Sn solute at the Ir Σ5(310)[001] STGB (fcc), sitting substitutionally on Ir positions, solute excess counted as 4.28 solute atoms per nm² by PBEsol + SOC + Landauer transport (remark: the same calculation in r2SCAN missed its lab check on pure metals' clean boundaries; the solute changed the boundary's structure; may not be converged) → additional specific resistance due to the solute 0.029 fΩ m², resistance-area product 0.854 fΩ m², electron reflection coefficient R (mean) 62.5 %, area-normalized Landauer conductance 0.7314 ×10¹⁵ S/m²
Al at the Σ3 (112)[1-10] coherent twin boundary in bcc W, sitting substitutionally on W positions, solute excess counted as 1.36 solute atoms per nm² by PBEsol + SOC + Landauer transport (remark: the same calculation in r2SCAN missed its lab check on pure metals' clean boundaries; the functionals differ widely on the added resistance; may not be converged) → additional specific resistance due to the solute 0.1 fΩ m², resistance-area product 1.29 fΩ m², electron reflection coefficient R (mean) 50.3 %, area-normalized Landauer conductance 0.3888 ×10¹⁵ S/m²
Sn at a symmetric tilt GB (Σ11, GB plane (332), rotation axis [1-10]) in Mo (bcc), sitting substitutionally on Mo positions, solute excess counted as 4.3 solute atoms per nm² by PBEsol + Landauer transport (remark: the same calculation in r2SCAN missed its lab check on pure metals' clean boundaries; may not be converged) → additional specific resistance due to the solute 0.048 fΩ m², resistance-area product 0.933 fΩ m², electron reflection coefficient R (mean) 53.8 %, area-normalized Landauer conductance 0.5763 ×10¹⁵ S/m²
Mo at the grain boundary of a Σ3 (112)[1-10] symmetric tilt bicrystal of fcc Cu, sitting substitutionally on Cu positions, solute excess counted as 6.39 solute atoms per nm² by LAK + Landauer transport (remark: the same calculation in r2SCAN missed its lab check on pure metals' clean boundaries; may not be converged) → additional specific resistance due to the solute 0.863 fΩ m², resistance-area product 0.972 fΩ m², electron reflection coefficient R (mean) 52.2 %, area-normalized Landauer conductance 0.5375 ×10¹⁵ S/m²